First-principles data

transition-state theory on ωB97M-V//r2SCAN+rVV10 gives the reaction O-H* + MoO2Cl2 → O-MoO2Cl* + HCl at a full inhibitor layer of (dimethylamino)trimethylsilane (bound by SiMe3(NMe2) + H* → SiC3H9* + C2H7N; 0.7 per nm²) on methylated amorphous SiO2 with 2.8 Si-CH3/nm² and 1.4 OH/nm² (model of SiOCH) (1.45 nm² cell, gas at 10 Pa) (remark: not checked against measurements; one patch of a glass that a learned potential made; the slab may have a lower form; with estimated vibrations) a base-10 logarithm of the per-site net rate in s⁻¹ at 250 °C, assuming no competing reactions of -6.5, a base-10 logarithm of the per-site net rate in s⁻¹ at 400 °C, assuming no competing reactions of -5.0 and a base-10 logarithm of the per-site net rate in s⁻¹ at 550 °C, assuming no competing reactions of -4.1.

transition-state theory on HSE06-D3(BJ)//r2SCAN+rVV10 predicts that the reaction OH* + nPrCOOH → C4H7O2* + H2O (nPrCOOH = butanoic acid) on a-Al2O3 with an OH site density of 7.2 sites/nm² (1.11 nm² cell, gas at 10 Pa) (remark: r2SCAN+rVV10 missed its lab check on sticking probabilities; one patch of a glass that a learned potential made; other bonds change too; the slab has a lower form; with estimated vibrations) has a base-10 logarithm of the per-site net rate in s⁻¹ at 150 °C, assuming no competing reactions of 4.4, a base-10 logarithm of the per-site net rate in s⁻¹ at 250 °C, assuming no competing reactions of 4.4, a base-10 logarithm of the per-site net rate in s⁻¹ at 350 °C, assuming no competing reactions of 4.3 and a base-10 logarithm of the per-site net rate in s⁻¹ at 450 °C, assuming no competing reactions of 4.2.

transition-state theory on optB88-vdW//r2SCAN+rVV10 gives the reaction GaMe3 → C3H8Ga* + H* (by C-H scission, on the surface's metal atoms; GaMe3 = trimethylgallium) on bare TiN(100) (1.16 nm² cell, gas at 10 Pa) (remark: r2SCAN+rVV10 missed its lab check on sticking probabilities; assumes that the H is carried off) a base-10 logarithm of the per-site net rate in s⁻¹ at 150 °C, assuming no competing reactions of -7.5, a base-10 logarithm of the per-site net rate in s⁻¹ at 250 °C, assuming no competing reactions of -6.2, a base-10 logarithm of the per-site net rate in s⁻¹ at 350 °C, assuming no competing reactions of -5.5 and a base-10 logarithm of the per-site net rate in s⁻¹ at 450 °C, assuming no competing reactions of -5.0.

transition-state theory on optB88-vdW//r2SCAN+rVV10 predicts that the reaction Mo(CO)6 → MoC6O6(NH2)* (in which the surface's Si-N bond parts, with what it took from the surface in brackets) at a full inhibitor layer of 2,2,6,6-tetramethyl-3,5-heptanedione (enol) (bound by Hthd + NH2* → C11H19O2* + NH3; 1.7 per nm²), less one molecule per cell, on amorphous Si3N4 with 4.3 NH2 and 4.3 NH per nm² (1.16 nm² cell, gas at 10 Pa) (remark: not checked against measurements; its edge-sharing tetrahedra may be unusually reactive; one patch of a glass that a learned potential made; the product can fall back, so it assumes a further step that takes 1 s; the reference layer relaxed to a lower form; the slab has a lower form; with estimated vibrations) has a base-10 logarithm of the per-site net rate in s⁻¹ at 150 °C, assuming no competing reactions of -9.8, a base-10 logarithm of the per-site net rate in s⁻¹ at 250 °C, assuming no competing reactions of -8.1 and a base-10 logarithm of the per-site net rate in s⁻¹ at 350 °C, assuming no competing reactions of -8.3.

transition-state theory on rev-vdW-DF2//r2SCAN+rVV10 gives the reaction SiH3(NiPr2) → SiH2(NiPr2)* + H* (SiH3(NiPr2) = (diisopropylamino)silane) on clean (0001) facet of Ru (1.01 nm² cell, gas at 10 Pa) (remark: this method missed its lab check on sticking probabilities; a lower, reacted state exists; an upper limit; no saddle was found; other bonds change too) a base-10 logarithm of the per-site net rate in s⁻¹ at 150 °C, assuming no competing reactions of 4.3, a base-10 logarithm of the per-site net rate in s⁻¹ at 250 °C, assuming no competing reactions of 4.3, a base-10 logarithm of the per-site net rate in s⁻¹ at 350 °C, assuming no competing reactions of 4.3 and a base-10 logarithm of the per-site net rate in s⁻¹ at 450 °C, assuming no competing reactions of 4.2.

transition-state theory on r2SCAN+rVV10 predicts that the reaction O-H* + HfCp(NMe2)3 → O-Hf(C5H5)(NMe2)2* + HNMe2 (HfCp(NMe2)3 = (cyclopentadienyl)tris(dimethylamido)hafnium) at a full inhibitor layer of iodoethane (bound by EtI → C2H5* + I*; 1.7 per nm²) on a-HfO2 with an OH site density of 6.7 sites/nm² (1.19 nm² cell, gas at 10 Pa) (remark: not checked against measurements; a spectator ligand has slipped on or left its metal; from a constrained structure, not a true saddle; one patch of a glass that a learned potential made; with estimated vibrations) has a base-10 logarithm of the per-site net rate in s⁻¹ at 150 °C, assuming no competing reactions of -4.2, a base-10 logarithm of the per-site net rate in s⁻¹ at 250 °C, assuming no competing reactions of -4.8 and a base-10 logarithm of the per-site net rate in s⁻¹ at 350 °C, assuming no competing reactions of -5.2.

transition-state theory on rev-vdW-DF2//r2SCAN+rVV10 predicts that the reaction WCl5 → WCl4* + Cl* at a full inhibitor layer of acetylacetone (enol) (bound by Hacac → C5H7O2* + ½ H2; 2.7 per nm²) on clean (110) facet of W (1.48 nm² cell, gas at 10 Pa) (remark: not checked against measurements; from a constrained structure, not a true saddle; the adsorbed precursor is ionized, so this holds only at about one per cell; the product can fall back, so it assumes a further step that takes 1 s; the top may be a constrained point on the way into the layer; with estimated vibrations) has a base-10 logarithm of the per-site net rate in s⁻¹ at 250 °C, assuming no competing reactions of -11.3, a base-10 logarithm of the per-site net rate in s⁻¹ at 400 °C, assuming no competing reactions of -11.9 and a base-10 logarithm of the per-site net rate in s⁻¹ at 550 °C, assuming no competing reactions of -12.2.